{"formula": "Zr₄PbC₂Se", "sg": "P-6m2", "xc": "r2SCAN", "elastic constant C33 [GPa]": 253.7, "elastic constant C44 [GPa]": 91.35, "Poisson's ratio (Hill average)": 0.233, "longitudinal speed of sound in a polycrystal [km/s]": 5.683, "transverse speed of sound in a polycrystal [km/s]": 3.352, "elastic Debye temperature [K]": 425.1}
{"formula": "CaMgZnSi₂", "sg": "I-4m2", "case": "fixed CaAgZnSi₂ cell", "xc": "PBEsol", "elastic constant C33 [GPa]": 156.7, "elastic constant C44 [GPa]": 42.83, "Poisson's ratio (Hill average)": 0.292, "longitudinal speed of sound in a polycrystal [km/s]": 6.322, "transverse speed of sound in a polycrystal [km/s]": 3.425, "elastic Debye temperature [K]": 434.7}
{"formula": "Rb₂CaMgSb₂", "sg": "P-4m2", "xc": "PBEsol", "elastic constant C33 [GPa]": 32.08, "elastic constant C44 [GPa]": 8.46, "Poisson's ratio (Hill average)": 0.262, "longitudinal speed of sound in a polycrystal [km/s]": 3.190, "transverse speed of sound in a polycrystal [km/s]": 1.812, "elastic Debye temperature [K]": 181.1}
{"formula": "Ba₂PdTe", "sg": "R-3m", "xc": "PBEsol", "elastic constant C33 [GPa]": 45.53, "elastic constant C44 [GPa]": 23.18, "Poisson's ratio (Hill average)": 0.284, "longitudinal speed of sound in a polycrystal [km/s]": 3.052, "transverse speed of sound in a polycrystal [km/s]": 1.675, "elastic Debye temperature [K]": 166.0}
{"formula": "TaWS₃Se", "sg": "P3m1", "xc": "rVV10", "elastic constant C33 [GPa]": 60.18, "elastic constant C44 [GPa]": 9.67, "Poisson's ratio (Hill average)": 0.270}
{"formula": "MgMnRu₂", "sg": "R-3m", "xc": "r2SCAN", "elastic constant C33 [GPa]": 322.8, "elastic constant C44 [GPa]": 60.26, "highest zone-centre vibration of the computed cell [cm⁻¹]": 355.3, "largest spin moment on one atom [μB]": 3.168, "Poisson's ratio (Hill average)": 0.314, "longitudinal speed of sound in a polycrystal [km/s]": 5.547}
{"formula": "AuCu4", "sg": "I4/mmm", "xc": "r2SCAN", "elastic constant C33 [GPa]": 159.7, "elastic constant C44 [GPa]": 79.78, "Poisson's ratio (Hill average)": 0.390, "longitudinal speed of sound in a polycrystal [km/s]": 4.209, "transverse speed of sound in a polycrystal [km/s]": 1.786, "elastic Debye temperature [K]": 257.3}
{"formula": "NiPbCl₆", "sg": "R-3", "xc": "PBEsol", "elastic constant C33 [GPa]": 52.36, "elastic constant C44 [GPa]": 16.88, "Poisson's ratio (Hill average)": 0.330, "longitudinal speed of sound in a polycrystal [km/s]": 3.195, "transverse speed of sound in a polycrystal [km/s]": 1.611, "elastic Debye temperature [K]": 188.7}
{"formula": "Ac2SeTeH2", "sg": "P-3m1", "case": "on the lattice of Ac2SeTeF2", "xc": "r2SCAN", "elastic constant C33 [GPa]": 93.00, "elastic constant C44 [GPa]": 37.38, "Poisson's ratio (Hill average)": 0.210, "longitudinal speed of sound in a polycrystal [km/s]": 3.714, "transverse speed of sound in a polycrystal [km/s]": 2.251, "elastic Debye temperature [K]": 253.7}
{"formula": "CdMg₅Te₆", "sg": "P3m1", "xc": "HSE06", "elastic constant C33 [GPa]": 62.83, "elastic constant C44 [GPa]": 12.10, "Poisson's ratio (Hill average)": 0.337, "longitudinal speed of sound in a polycrystal [km/s]": 3.716, "transverse speed of sound in a polycrystal [km/s]": 1.845, "elastic Debye temperature [K]": 190.3}
{"formula": "TiSeO", "sg": "P3₁", "xc": "r2SCAN", "elastic constant C33 [GPa]": 37.44, "elastic constant C44 [GPa]": 10.39, "Poisson's ratio (Hill average)": 0.282, "longitudinal speed of sound in a polycrystal [km/s]": 3.021, "transverse speed of sound in a polycrystal [km/s]": 1.663, "elastic Debye temperature [K]": 191.2}
{"formula": "Mg5RhCu", "sg": "P4/mmm", "case": "on the lattice of Mg5RhAg", "xc": "HSE06", "elastic constant C33 [GPa]": 65.27, "elastic constant C44 [GPa]": 27.11, "Poisson's ratio (Hill average)": 0.291, "longitudinal speed of sound in a polycrystal [km/s]": 4.844, "transverse speed of sound in a polycrystal [km/s]": 2.628, "elastic Debye temperature [K]": 322.5}